Calculated properties

Crystal, Space group, Method, Remark, Result
Cd4PbS3Te2, R3m, GGA-PBEsol, doubtful: the gap is so narrow that the bands may be inverted, mh* (harmonic average over directions) 0.223 m_e
calcium tin telluride Ca2SnTe3, Immm, LDA, -, mh* (harmonic average over directions) 0.282 m_e; Voigt–Reuss–Hill shear modulus 26.09 GPa; E_VRH 65.91 GPa; Hill-averaged Poisson ratio 0.263; longitudinal wave speed cL in a polycrystal 3.912 km/s
Mg3HfTi2Ir3Ga3, Imm2, r²SCAN, doubtful, mh* (harmonic average over directions) 0.638 m_e
CaPbSSe, R3m, r²SCAN, -, mh* (harmonic average over directions) 0.329 m_e
scandium zirconium tantalum oxide ScZrTaO6, P42nm, r2SCAN+rVV10, -, mh* (harmonic average over directions) 1.996 m_e
zinc hafnium nitride ZnHfN2, I-42d, MS0, doubtful, mh* (harmonic average over directions) 1.044 m_e
Tl2NbIO6, R3m, r²SCAN, -, mh* (harmonic average over directions) 0.785 m_e; Γ-point frequency of the computational cell's topmost phonon branch 862.6 1/cm
cesium sodium phosphide CsNa2P, Pmmn, TASK, -, mh* (harmonic average over directions) 1.569 m_e
SrB2HfO6, R-3c, AM05, doubtful, mh* (harmonic average over directions) 2.270 m_e
La2SeSO6Cl2, Pm, GGA-PBEsol, doubtful, mh* (harmonic average over directions) 6.991 m_e
Li-Sc-Au-In compound LiScAuIn, F-43m, mBJ, -, mh* (harmonic average over directions) 0.417 m_e
Cs2NbO3F, I4mm, LDA, -, mh* (harmonic average over directions) 1.680 m_e
Ag2HgGeSe2Te2, Fmm2, HSE06, doubtful: the gap is so narrow that the bands may be inverted, mh* (harmonic average over directions) 0.125 m_e
gallium aluminum sulfide GaAlS3, Cc, LDA, -, mh* (harmonic average over directions) 1.364 m_e
OsTeSe, Pmn21, r²SCAN, -, mh* (harmonic average over directions) 0.749 m_e
cesium rubidium sulfide Cs3RbS2, P-4m2, GGA-PBEsol, -, mh* (harmonic average over directions) 1.928 m_e; Voigt–Reuss–Hill shear modulus 6.54 GPa; E_VRH 17.29 GPa; second-order elastic constant C11 24.43 GPa; second-order elastic constant C12 13.99 GPa
silver bismuth fluoride AgBiF4, P4/mmm, PBEsol+D4, doubtful, mh* (harmonic average over directions) 4.577 m_e
YIn2GaN4, P-42m, GGA-PBEsol, -, mh* (harmonic average over directions) 1.157 m_e; Voigt–Reuss–Hill shear modulus 45.67 GPa; E_VRH 123.4 GPa; second-order elastic constant C11 182.8 GPa; second-order elastic constant C12 119.0 GPa
thallium silver bismuth chloride Tl2AgBiCl6, Fm-3m, r²SCAN, -, mh* (harmonic average over directions) 0.420 m_e
cesium iridium sulfide CsIrS2, R-3m, mBJ, -, mh* (harmonic average over directions) 0.981 m_e
Ga2Al5P4As3, R3m, GGA-PBEsol, -, mh* (harmonic average over directions) 0.267 m_e; Voigt–Reuss–Hill shear modulus 44.30 GPa; E_VRH 112.1 GPa; second-order elastic constant C11 147.2 GPa; second-order elastic constant C12 50.22 GPa
Ca2SiF8, C2/m, PBEsol+D3, doubtful, mh* (harmonic average over directions) 3.123 m_e
barium tin sulfide BaSnS3, R-3c, r2SCAN+D3(BJ)-ATM, -, mh* (harmonic average over directions) 0.769 m_e
FrKBrCl, P2/m, HSE06, doubtful, mh* (harmonic average over directions) 1.638 m_e